{"formula": "Bi2Sb2SeTe5", "sg": "Imm2", "xc": "SevenNet-0 (machine-learned potential)", "remark": "doubtful: the cell and its end members may not have kept one structure", "enthalpy of mixing ΔH_mix from the Imm2 end members Sb4SeTe5 and Bi4SeTe5 [meV atom⁻¹]": -0.391}
{"formula": "Y3Cu4SiGe3", "sg": "Imm2", "xc": "SevenNet-0 (machine-learned potential)", "bulk modulus B0 [GPa]": 103}
{"formula": "S2Se2TaW", "sg": "R3m", "xc": "r2SCAN+D3(BJ)", "density of electronic states g(E) within roughly 0.4 eV on either side of the Fermi level [states/eV per atom]": 0.345}
{"formula": "Al2As4In3Sb", "sg": "C2", "case": "Zn-for-Al substitution (next to 4 As), 1 in every 6 substituted", "xc": "HSE06", "calculated maximum bandgap in the neighbourhood of the Fermi energy [eV]": 0.751, "calculated gap between the highest occupied and lowest unoccupied levels [eV]": 0.000}
{"formula": "NaAgTe2O7", "sg": "Imma", "xc": "SevenNet-0 (machine-learned potential)", "bulk modulus B0 [GPa]": 95}
{"formula": "AlC2Ti3VZn", "sg": "Cm", "xc": "MACE-MPA-0 (machine-learned potential)", "transverse acoustic velocity vT in polycrystalline form [km s⁻¹]": 4.072, "Debye temperature derived from elastic moduli [K]": 567.2}
{"formula": "GeS2", "sg": "P42/nmc", "case": "vanadium-for-Ge substitution, 1 in every 8 substituted", "xc": "r2SCAN+D3(BJ)", "a-axis lattice constant [Å]": 3.494, "length of lattice vector c [Å]": 10.93, "average bond length at the dopant site (4 nearest neighbors) [Å]": 2.196, "relative variation of the volume per atom [%]": 0.242}
{"formula": "γ-Nb5Si3", "case": "Pb-for-Si substitution, 1 in every 12 substituted", "xc": "HSE06", "remark": "doubtful: the average over energy may be far from the value at the Fermi level itself, and can even change the other way", "density of electronic states g(E) within roughly 0.4 eV on either side of the Fermi level [states/eV per atom]": 0.419}
{"formula": "Co3Ni2Ru2", "sg": "R3m", "case": "(11-20) surface plane, slab thickness = 6.4 Å", "xc": "BEEF-vdW", "remark": "doubtful: it includes the strain energy of another functional's geometry", "surface formation energy [J/m²]": 2.32}
{"formula": "AsNbO5", "sg": "P4/n", "case": "Sn-for-Nb substitution, 1 in every 4 substituted", "xc": "r²SCAN", "a-axis lattice constant [Å]": 6.564, "length of lattice vector c [Å]": 4.074, "average bond length at the dopant site (5 nearest neighbors) [Å]": 2.041, "relative variation of the volume per atom [%]": -0.350}
{"formula": "Al3CuGa2Y3", "sg": "P-62m", "case": "(10-10) surface plane, slab thickness = 6.0 Å", "xc": "HSE06", "remark": "doubtful: it includes the strain energy of another functional's geometry", "surface formation energy [J/m²]": 1.47}
{"formula": "Al3Ga2InSe3Te3", "sg": "Cm", "xc": "r2SCAN+D3(BJ)", "enthalpy of formation [eV/atom]": -0.56}